Simulation summary

- CdBeSi2P4 (100) in I-4, tetragonal, terminated by 2 P over BeCdSi2: DFT-r2SCAN surface energy 0.88 J/m²
- Pd2Sr3Sb4 (010) in C2/m, monoclinic, terminated by Pd2Sr3Sb4 over Pd2Sr3Sb4: r2SCAN+rVV10 surface energy 0.85 J/m²
- CoLiF4 (001) in P21/c, monoclinic, terminated by F over F and LiCo: r2SCAN+U surface energy 0.66 J/m²
- Na2SnO3 in C2/c, (001) surface, ending in half a plane of Na over 3 O: DFT-r2SCAN surface energy 1.09 J/m²